Simulation summary

| Crystal | Symmetry | System | Theory | Result |
|---|---|---|---|---|
| Re4Fe2PtPd3 | P4mm | - | PET-OMat-S (machine-learned potential) | lowest Γ-point phonon frequency excluding acoustic modes (imaginary reported as negative) 63.96 1/cm |
| ScNaS2O8 | C2/m | - | MACE-MPA-0 (machine-learned potential) | lowest Γ-point phonon frequency excluding acoustic modes (imaginary reported as negative) 47.19 1/cm |
| GaBN2 | P3m1 | +2% biaxial strain in the (0001) plane | PBEsol | lowest Γ-point phonon frequency excluding acoustic modes (imaginary reported as negative) 256.7 1/cm; mean electronic dielectric constant ε_∞ 5.482; isotropically averaged refractive index n(λ → ∞) 2.341; birefringence Δn (n_e − n_o) 0.034 |
| Ir3AgCu2Al2 | Pmmm | - | MACE-MPA-0 (machine-learned potential) | lowest Γ-point phonon frequency excluding acoustic modes (imaginary reported as negative) 73.24 1/cm |